Task: estimate the r2SCAN+rVV10 result for In2Sc4O9 (space group P-1, no. 2).
Answer: K0 188 GPa

Q: What does DFT (r2SCAN) give for PtTi3C2 (space group P63/mmc, no. 194)?
A: The K0 is 222 GPa.

Task: estimate the DFT (r2SCAN) result for NbVW2 (space group Immm).
Answer: K0 248 GPa

Q: What does r2SCAN+rVV10 give for ScAsTe (space group P4/nmm, no. 129)?
A: The K0 is 76 GPa.

Task: estimate the DFT (r2SCAN) result for Ru (space group Fm-3m, no. 225).
Answer: K0 334 GPa
As measured, Ru (P63/mmc) has a bulk modulus of 320.8 GPa (300 K).

Task: estimate the r2SCAN+rVV10 result for Nb6Sr14O29 (space group P1, no. 1).
Answer: K0 69 GPa

Task: estimate the r2SCAN+U result for Magnéli phase V4O7.
Answer: K0 217 GPa

Q: What does r2SCAN+U+rVV10 give for melilite-type CoBa2Ge2O7?
A: The K0 is 85 GPa.

Q: What does DFT (r2SCAN) give for CuV2Te4 (space group C2/m)?
A: The K0 is 56 GPa.

Q: What does r2SCAN+U give for FeNa4O4 (space group P-1, no. 2)?
A: The K0 is 58 GPa.

Q: What does DFT (PBEsol) give for orthorhombic Cu3YBa2O7?
A: The K0 is 132 GPa.
In the lab, it shows a bulk modulus of 103 GPa (oxygen-deficient O7-δ, high-pressure X-ray diffraction).

Q: What does r2SCAN+rVV10 give for La4Bi3Te (space group I4/mmm)?
A: The K0 is 55 GPa.